First-principles data

Crystal & Space group & Case & Functional & Remark & Result \\
\hline
tetragonal Ti4CN & I-4m2 & superlattice with a 1 + 1 repeat & r2SCAN meta-GGA & - & average DOS within approximately ±0.4 eV of the Fermi level 0.533 states/eV per atom \\
monoclinic NbTaTi2C3 & Cm & superlattice with a 1 + 1 repeat & DFT-LDA & - & average DOS within approximately ±0.4 eV of the Fermi level 0.389 states/eV per atom \\
hexagonal PbZr3 & P6_3/mmc & - & DFT (PBEsol) & - & average DOS within approximately ±0.4 eV of the Fermi level 0.991 states/eV per atom \\
rhombohedral DyKO2 & R-3m & - & PBEsol+SOC & doubtful & average DOS within approximately ±0.4 eV of the Fermi level 1.173 states/eV per atom \\
trigonal GaZnPd4Zr2 & P-3m1 & superlattice with a 1 + 1 repeat & SCAN & - & average DOS within approximately ±0.4 eV of the Fermi level 0.521 states/eV per atom \\
tetragonal RhCuCo4Ti2 & P4/mmm & superlattice with a 1 + 1 repeat & DFT (PBEsol) & - & average DOS within approximately ±0.4 eV of the Fermi level 1.147 states/eV per atom; spin polarization around the Fermi energy -14.01 %; maximum local spin moment 0.265 μ_B \\
Sr4CdInSi2 & Pmm2 & 1 + 1 superlattice & PBEsol+SOC & - & average DOS within approximately ±0.4 eV of the Fermi level 0.618 states/eV per atom \\
NdCo2Cd & Pmma & - & GAM & doubtful & average DOS within approximately ±0.4 eV of the Fermi level 2.718 states/eV per atom \\